* NaLiLa2Ti4O12 [P1]: r2SCAN meta-GGA electron mass (at 5° from the normal to the bc plane) 0.67 m_e, electron mass (at 5° from b) 0.68 m_e
* Bi3GaO6 [P21/c]: r2SCAN meta-GGA electron mass (at 16° from c) 0.51 m_e, electron mass (at 16° from the normal to the bc plane) 1.2 m_e, electron mass (along b) 2.1 m_e